Simulation summary

formula; space group; system; functional; remark; result
fluorine-terminated bixbyite-type In2O3(111) with a F surface density of 3.4 nm⁻²; -; reaction In(OH)* + 2 F* → In vacancy + InF2(OH)(g) at a top In atom (originally bonded to 3 O and 3 F), 1.78 nm² cell; rev-vdW-DF2//r²SCAN+rVV10; not checked against measurements; energy change on desorption of the etch product 5.64 eV
NH/TiN(111) (1 ML, bulk-continuation N sites); -; "C atom (bonded to 3 H and Al; one of 3 alike) of intact adsorbed AlMe3, coverage 1.08 per nm²"; r²SCAN on r²SCAN+rVV10 geometries; an idealized termination; "Bader effective charge of carbon in the ground state -0.68 e; spread of the C 1s initial-state shifts across like atoms (highest minus lowest) 0.08 eV"
cubic yttrium(III) oxide; Ia-3; Cu_{Y} defect, on the Y site with 6 O neighbours at a mean 2.28 Å, net spin 2 μB at charge 0 and 1 μB at charge -1, in a metastable form at charge -1; DD-r²SCAN; such values missed their lab check; FWHM at 0 K of the luminescence from electron capture by a centre of charge 0 0.53 eV
amorphous In-Zn mixed oxide with a molar In-to-Zn ratio of 5:1; -; "Zn atom (neighbours O at 1.99, 2.00 and 2.06 Å; H at 1.62 Å; nearest metal In at 3.13 Å; 1.62 Å from the defect) at an O vacancy holding one H (charge +1; as H on metal; the missing O was bonded to 2 In and 1 Zn; nearest metals Zn at 1.9 Å, In at 2.2 Å, In at 2.6 Å, Zn at 2.7 Å and In at 3.3 Å)"; DFT-r2SCAN; "such values missed their lab check; a learned potential made the glass; includes a lasting rearrangement of the glass"; "⁶⁷Zn quadrupolar coupling constant C_Q -12.8 MHz; asymmetry ηQ of the quadrupole coupling tensor 0.74"
amorphous indium gallium zinc oxide with an atomic ratio of In:Ga:Zn = 3:1:1; -; O atom (bonded to 2 In and 2 Zn at 1.99 to 2.14 Å), defect-free, quenched sample 7; DFT-r2SCAN; "such values missed their lab check; a learned potential made the glass; the sign means little, as η is near 1"; "¹⁷O QCC (C_Q) 2.47 MHz; asymmetry ηQ of the quadrupole coupling tensor 0.91"
amorphous In-Zn oxide (In:Zn = 1:5); -; O atom (neighbours Zn at 1.96 Å (which has 4 O), Zn at 2.00 Å (5 O), In at 2.16 Å (6 O), In at 2.18 Å (6 O)), defect-free, quenched sample 1, 1 eV broadening, energy scale calibrated to ZnO's measured peak; r²SCAN with a full core hole; "such values missed their lab check; a learned potential made the glass"; "O K-edge absorption threshold (taken at a cross-section of 0.25 Mb) 531.71 eV; centre of gravity of the oxygen K-edge X-ray absorption spectrum over 528–548 eV 538.69 eV; oxygen K-edge absorption peak energy (1st of 2 peaks) 534.0 eV; O K-edge photoabsorption peak location (no. 2 of 2) 539.0 eV"
isolated Ag atom dissolved in a-SiOC (9% C, no H); -; charge -1, Fermi level at mid-gap, mean over cells' lowest sites; r²SCAN+rVV10 on r²SCAN geometries; "not checked against measurements; the glass is a bond-switching model"; "dissolution energy relative to bulk Ag 2.78 eV; solution energy referenced to the isolated Ag atom -0.39 eV"
reduced-density amorphous InGaZnO4 (ρ = 5.53 g cm⁻³); -; interstitial H (charge -1); DFT-r2SCAN; "not checked against measurements; a learned potential made the glass; with the core hole its sign may differ; some sites include a lasting rearrangement of the glass; most sites probably have a lower form"; 1σ dispersion of the initial-state O 1s binding energy shift among 32 sites, averaged per site over O within 4 Å of the defect, relative to the same atoms without the defect 0.08 eV
HfO2 (hafnium dioxide); Pca2_1; H_{i}–Al_{Hf} pair, charge +1, spin 1/2, about C1 symmetry; PBEsol on HSE06 geometries; "a lower, rearranged state exists; the electron may be partly the host's own"; "total spin population on the Al atoms 0.00 electrons; total spin population on the H atoms 0.00 electrons; total spin population on the Hf atoms -0.02 electrons; total spin population on the O atoms 1.02 electrons"
added Mo atom in a-SiCN:H (H content 21 at.%); -; mean over cells' lowest sites; DFT-r2SCAN; "not checked against measurements; the glass is a bond-switching model; the guest binds to a flaw of the glass in some cells"; "(3+/+) charge transition level above the VBM 0.06 eV; (+/0) charge transition level above the VBM 0.37 eV"
Al3Sc (scandium trialuminide); Pm-3m; Ru replacing Al at the coherent twin interface with (111) twin plane, a mirror twin, relative to its site in the bulk; r²SCAN (VASP); not checked against measurements; "segregation energy at a site with 8 aluminum and 4 scandium neighbours, 0.0 Å from the fault centre -0.209 eV; segregation energy at a site with 8 aluminum and 4 scandium neighbours, 2.3 Å from the fault centre 0.047 eV; segregation energy at a site with 8 aluminum and 4 scandium neighbours, 4.7 Å from the fault centre 0.004 eV"
WO3 (tungstic oxide); P2_1/c; Sr_{W} defect; DD-RSH-CAM; a further charge may be stable; "max. stable charge state q 4 e; lowest value of q among the stable charge states -4 e"
Sn on In's site near the interface of amorphous Al2O3 on amorphous In3GaZn2O8; -; 0.0 Å into the amorphous Al2O3 from interface 1, at a site bonded to 5 O, Fermi level at the VBM of amorphous In3GaZn2O8, against grey Sn and tetragonal In; DFT-HSE06; "one site in one model; a hybrid's energy for a metal is a doubtful reference; not checked against measurements"; E_f (q = +1) -2.23 eV
α-cristobalite SiO2(101) with 4.9 single silanols per nm²; -; "N atom (in CuH3N2; bonded to H, N and Cu) of the adsorbed product of the step O-Cu(hfac)* + N2H4 → O-Cu(NHNH2)* + Hhfac (earlier: Cu(hfac)2 binds at O-H and loses hfac as Hhfac), coverage 0.61 per nm²"; r²SCAN ΔSCF on r²SCAN+rVV10 geometries; "not checked against measurements; the product may have lower forms; about the mean of a spin-split line"; ΔBE_initial-state(N 1s) vs. N bonded to 2 H and N in N2H4(g) 2.10 eV
HfB2 (hafnium diboride); P6/mmm; Fe_{i} defect; optB86b-vdW on r²SCAN geometries; "not checked against measurements; may not be converged with the cell's size; a moment differs between the k-meshes; it pushes an atom of B off its site"; dissolution energy of Fe, referenced to bulk Fe 7.39 eV
CH3CH(CH3)NCHCH3 adsorbed on Al-terminated NiAl(100); -; -; detailed balance with unit sticking on optB88-vdW//rev-vdW-DF2; the same calculation in rev-vdW-DF2 missed its lab check on binding energies; "log₁₀ of the desorption rate coefficient in s⁻¹ at 200 °C -7.9; log₁₀ of the desorption rate coefficient in s⁻¹ at 300 °C -3.3; log₁₀ of the desorption rate coefficient in s⁻¹ at 400 °C 0.0"
the reaction Mo(CH3NCH2)(N(CH3)2)3* → Mo(N(CH3)2)3* + CH3NCH2* on Si-terminated Mo5Si3(110); -; -; r²SCAN+rVV10//rev-vdW-DF2; "the same calculation in rev-vdW-DF2 missed its lab check; further bonds break past the saddle"; activation energy from the adsorbed reactant 1.18 eV
interstitial C atom in the vicinity of the a-Al2O3/a-InGaZn4O7 interface; -; 2.0 Å into the amorphous Al2O3 from interface 2, bonded to 1 Al + 2 O at charge +2, bonded to 2 Al + 1 O at charge 0, Fermi level at the VBM of amorphous InGaZn4O7, against graphite; HISS; "one site in one model; not checked against measurements"; E_f (q = 0) 5.51 eV
diffusion of the pair of substitutional B and a vacancy on Si sites along the (114)[1-10] symmetric tilt grain boundary in C11b WSi2; -; -; RPBE; not checked against measurements; "migration barrier along [1-10] 1.19 eV; migration barrier along [22-1] 2.42 eV; lowest-direction migration energy relative to bulk 0.55 eV; migration barrier in the easiest direction minus the bulk's, plus the segregation energy -2.18 eV"
beta-trisilicon tetranitride; P6_3/m; Si_{N}–B_{Si} pair, on the N site with 3 Si neighbours at a mean 1.73 Å, net spin 0 μB at charge 0 and 1 μB at charge -1; HISS; "the same atoms are lower as another defect; one charge is never the lowest (negative U); other motions may carry the capture; such barriers missed their lab check, and real ones can be far lower"; hole capture barrier from Marcus theory (initial charge state -1) 2.09 eV
gaseous TiCl4(py); -; name: tetrachloro(pyridine)titanium; binary-encounter-Bethe (BEB) theory on G0W0 levels//ωB97X-D3(BJ); not checked against measurements; "total electron ionization (EI) cross-section maximum 30.5 Å²; electron energy at the ionization cross section maximum 72 eV"
Cu(111) clean surface; -; reaction Cu(acac)2 → Cu(acac)* + acac* (dissociative adsorption), 0.88 nm² cell; r²SCAN+rVV10; "this method missed its lab check on barriers; crowded by its periodic images"; "ΔE‡ (from the adsorbed state) 0.19 eV; ΔE‡ measured from the infinitely separated reactants -1.72 eV; reverse reaction barrier 0.57 eV; overall barrier height, largest energy difference between any state and a later, higher one 0.19 eV"
C (carbon); Fd-3m; Na_{C} defect, net spin 2 μB at charge +1 and 3 μB at charge 0, in a metastable form at charge +1; HISS; "may be a broken-symmetry spin state; such values missed their lab check"; "vertical luminescence energy for conduction-band electron capture, initial defect charge +1 3.95 eV; vertical photoionization energy for electron emission from charge state 0 4.08 eV; photon energy of vertical emission on hole capture at charge 0, if radiative 1.94 eV; vertical hole photoionization energy of the defect in charge state +1 2.06 eV"
Ru(0001) with 1 ML of H in fcc sites; -; "C atom (in C12H31MoN4, which has no bond to the surface; bonded to 3 H and C; one of 6 alike) of reacted Mo(NtBu)2(NMe2)2 (turned into C12H31MoN4 (with H from the slab, with no bond to the surface)), coverage 0.63 per nm²"; r²SCAN on r²SCAN+rVV10 geometries; other products may be lower; "Bader effective charge of carbon in the ground state -0.04 e; spread of the C 1s initial-state shifts across like atoms (highest minus lowest) 0.64 eV"